When the reaction Ru(C6H6)(chd)* + O* → Ru(chd)* + cyclo[CH(O)CHCHCHCHCH]* on Ru(0001) precovered with 5.0 O per nm² (1.59 nm² cell, chd: 1,3-cyclohexadiene) is calculated with harmonic transition-state theory on RPBE//rev-vdW-DF2 (remark: only an estimate, as no saddle converged; may be too fast, as any rise to the separated fragments isn't counted), the 200 °C forward rate constant per site at unit coverages, log10(k/s⁻¹) is -3.1, the 300 °C forward rate constant per site at unit coverages, log10(k/s⁻¹) is -0.4 and the 400 °C forward rate constant per site at unit coverages, log10(k/s⁻¹) is 1.5.

We ran ωB97M-V//ωB97X-D3(BJ) on gaseous Ti(OMe)3(OSiMe3) (name: trimethoxo(trimethylsiloxo)titanium) and found that its proportion of Ti 3d character in the extra electron's orbital in the optimised anion structure is 81 %, its proportion of O 2p character in the extra electron's orbital in the optimised anion structure is 8 %, its excess-electron orbital weight outside the occupied free-atom shells (relaxed anion) is 8 % and its rms radius of the anion orbital holding the extra electron after geometry relaxation is 1.2 Å.

When the band of the O-H stretch of hydrogen-bonded OH bonded to two Hf (2 modes per cell) at the reacting site before the step O-H* + SiCl4 → O-SiCl3* + HCl on hydroxyl-terminated monoclinic HfO2(-111) with 2.3 terminal and 2.3 bridged OH per nm² (1.3 nm² supercell) is calculated with r²SCAN+rVV10 (remark: not checked against measurements), the IIR per cell (E ⊥ surface) is 75 km/mol.

We ran LDA on a 6-layer stack of BN in Ab Bc Ca Bc Ca Bc stacking (site letters run upward through the stack, cations lowercase and anions uppercase) (remark: not checked against measurements) and found that its electrostatic potential offset of layer 2 relative to layer 1 (averaged over each layer's atoms, layers labelled from the bottom) is 163.4 mV, its electrostatic potential offset of layer 3 relative to layer 2 (averaged over each layer's atoms, layers labelled from the bottom) is 141.8 mV, its electrostatic potential offset of layer 4 relative to layer 3 (averaged over each layer's atoms, layers labelled from the bottom) is -136.7 mV, its electrostatic potential offset of layer 5 relative to layer 4 (averaged over each layer's atoms, layers labelled from the bottom) is 136.5 mV and its electrostatic potential offset of layer 6 relative to layer 5 (averaged over each layer's atoms, layers labelled from the bottom) is -157.2 mV.

We ran r²SCAN on HSE06 geometries on zinc on the silicon site (Zn_Si) in 3C-SiC (space group F-43m) (3C polytype, charge 0, spin 1, about C3v symmetry, nucleus: Si with 4 C at 1.84 to 1.90 Å, 3.74 Å from the atom with the most spin, mean of 3 alike) and found that its Voronoi spin population of the atom is 0.005 electrons.

We ran r²SCAN+rVV10 on one He atom on free-standing monolayer 1H-MoSe2 with one Se vacancy in the upper face (at the transition state for passing through) and found that its maximum guest harmonic frequency in the rigid-sheet approximation is 846 cm⁻¹, its 2nd highest harmonic wavenumber of the guest with the sheet frozen is 645 cm⁻¹ and its imaginary frequency along the reaction coordinate with the sheet fixed is 332 cm⁻¹.

We ran LAK ΔSCF on r²SCAN geometries on an O atom (neighbours Zn at 1.88 Å (which has 4 O), Zn at 1.89 Å (3 O), Zn at 1.91 Å (4 O); 3.21 Å from the defect) at an O vacancy (charge 0; the missing O was bonded to 1 Ga and 3 Zn; nearest metals Zn at 1.6 Å, Zn at 1.7 Å, Ga at 1.8 Å, Zn at 2.3 Å and Zn at 3.5 Å) in a-Ga-Zn-O (cation ratio Ga:Zn = 1:2) (remark: not checked against measurements; a learned potential made the glass) and found that its core-electron binding energy shift ΔCEBE of O 1s from the O mean in the defect-free film is -0.73 eV.

We ran r²SCAN on HSE06 geometries on La on Al's site next to interstitial H in alpha-Al2O3 (space group R-3c) (charge 0, spin 1/2, about C1 symmetry, nucleus: O with 3 Al at 1.82 to 1.94 Å, 1 H at 1.97 Å and 1 La at 2.15 Å, 1.97 Å from the atom with the most spin) (remark: this charge is never the stable one) and found that its ¹⁷O quadrupole coupling constant is 3.68 MHz and its Voronoi spin population of the atom is 0.049 electrons.

When osmium on the aluminum site (Os_Al) in AlN (charge 0, spin 1/2, about Cs symmetry, nucleus: N with 3 Al at 1.85 to 1.88 Å and 1 Os at 2.04 Å, 2.04 Å from the atom with the most spin, mean of 2 alike) is calculated with DD-PBE0 on HSE06 geometries, the isotropic part of the nitrogen-14 hyperfine tensor is 4.17 MHz, the ¹⁴N dipolar HFCC A_dip (A∥ = A_iso + 2A_dip) is 4.30 MHz, the quadrupolar coupling constant CQ for nitrogen-14 is 1.89 MHz and the Voronoi spin population of the atom is 0.079 electrons.

We ran PBEsol on Ir (fcc) sigma-9 (114)[1-10] symmetric tilt boundary containing Mg (solute coverage of one atom per 1.25 nm²) (remark: only its sign in r2SCAN was checked against measurements; the parted cell's thin grains changed as it relaxed) and found that its Rice-Wang change in work of separation per solute atom, solute at its most stable site on either fracture surface (negative if embrittling) is -0.90 eV.

We ran rev-vdW-DF2 on SiH2I2 adsorbed on the PF3-precovered Si-terminated Mo3Si(110) surface (3.7 PF3/nm²) (1.35 nm² surface supercell) (remark: the layer rearranges into a higher form than its reference, and a lower one may exist) and found that its total net Bader charge summed over the adsorbate atoms is -0.31 e, its adsorbate-induced work function change is -0.27 eV and its maximum harmonic vibrational wavenumber of the adsorbate is 2079 cm⁻¹.

When I on one Si site 2.7 Å below the Si-terminated hexagonal MoSi2(10-11) surface is calculated with r²SCAN+rVV10 on rescaled rev-vdW-DF2 geometries (remark: the same calculation in rev-vdW-DF2 missed its lab check on pure metals; metastable, as a structure with a displaced host atom lies over 1 eV lower), the E_f(I_Si) vs. HI(g) − 0.5 H2(g) and solid Si is 4.17 eV and the solute segregation energy (zero at the corresponding site 4.5 Å deep, negative where this site is more stable) is -0.59 eV.

We ran rev-vdW-DF2//r²SCAN+rVV10 on the reaction CoBr* + Cl* + HBr(g) → CoBr2* + HCl(g) at the added Co atom (originally bonded to 4 Cl) on CoCl2(10-14) with one added CoCl2 unit (1.49 nm² cell) (remark: not checked against measurements; its electronic state is in doubt) and found that its reaction energy of the ligand's uptake is -0.29 eV.

We ran HSE06 on a titanium vacancy (V_Ti) in anatase TiO2 (space group I4_1/amd) (net spin moment: 2 μB for charge 0, 1 μB for charge -1, metastable defect configuration for charge 0) (remark: one charge is never the lowest (negative U); the host also self-traps holes; such energies were too low in their lab check) and found that its vertical excitation energy from the VBM to the defect level, initial charge state 0 is 3.28 eV.

When a surface N atom (bonded to N and 2 Si; 3.3 Å below the adsorbate-free surface's top heavy atom) beside adsorbed atomic O on a-Si3N4 terminated by F (4.3 nm⁻²) and NH (4.3 nm⁻²) (0.86 nm⁻² coverage) is calculated with PBEsol ΔSCF on r²SCAN+rVV10 geometries (remark: its lab check passed, but had no case like this; one small patch, and a learned potential made the glass; the surface is metastable, as it has a lower form; a bond of the surface opens), the EB(N 1s) (adsorbate-free surface E_vac = 0, calibrated to one experimental line) is 404.18 eV and the N 1s core-level shift with respect to the substrate line is 1.25 eV.

When an O atom (bonded to 1 In, 1 Ga and 1 Zn; 2.59 Å from the defect) at an O vacancy (charge +2; the missing O was bonded to 2 In, 1 Ga and 1 Zn; nearest metals Zn at 2.3 Å, Ga at 2.3 Å, In at 2.4 Å, In at 2.4 Å and Zn at 3.7 Å) in amorphous phase of InGaZnO4 (3 K/ps quench) is calculated with r2SCAN (remark: such values missed their lab check; a learned potential made the glass), the ¹⁷O C_Q is 5.16 MHz and the EFG tensor asymmetry is 0.26.